First-principles data

Within r²SCAN, a (1 1 0)-oriented surface of Mg2PdF6 [P42/mnm] is found to have an ionisation energy of 7.2 eV.
Within HSEsol, ordered GeTe0.5Se0.5 [R3m] is found to have a theoretical bandgap energy of 0.3 eV.
Cs2La4Te5 [P-3m1] was studied in r2SCAN+rVV10, where its volume per atom equals 42 Å³ per atom.
A (1 0 0)-oriented surface of PrCoSn2 [P21/m] was studied in r²SCAN, where its adsorption energy of intact NH3 (r²SCAN) equals -0.89 eV.
TlLaMo2O8 [I-4] was studied in HSE06, where its formation enthalpy equals -2.2 eV/atom.
Within r²SCAN, a (1 1 0)-oriented surface of LiCu3AlSbO6 [C2] (remark: may be polar) is found to have a surface energy γ of 1.1 J/m^2.
BaAg2GeS4 [I222] was studied in r2SCAN+rVV10, where its theoretical smallest direct gap equals 1.09 eV.
Within GW (G0W0 from r2SCAN), RbSmS2 [R-3m] (start: r²SCAN) (remark: 4f levels left out) is found to have a theoretical bandgap energy of 4.0 eV.